First-principles data

Compound	Space group	measured	Theory	Result
trigonal K₂PdF₆	P3̄m1, no. 164	-	r2SCAN	net spin moment 0.0 μB per atom
tetragonal HgB₂S₄	I4̄, no. 82	-	r2SCAN+rVV10	mean atomic volume 17 Å³ per atom
rock-salt KBr	Fm3̄m, no. 225	band gap = 7.4 eV	PBE	calculated band gap E_g 4.3 eV
monoclinic WP₂	C2/m, no. 12	density = 9.3 g/cm³ (α)	PBE	density 9.16 g/cm^3; energy relative to competing phases 13 meV per atom; atomization energy per atom 5.51 eV atom⁻¹; electronic density of states at the Fermi level N(E_F) 0.28 per eV per atom
Li2AgBi	F-43m	-	HSE06	density 7.01 g/cm^3; energy relative to competing phases -10 meV per atom
SiOI2	Cmc21	-	G0W0 with spin-orbit coupling	calculated band gap E_g 5.8 eV
Fe2CuAl	I4/mmm	-	PBE	calculated band gap E_g 0.0 eV
K2Hg3Ge2Te8	C2	-	r2SCAN+rVV10	density 5.75 g/cm^3; atomization energy per atom 2.53 eV atom⁻¹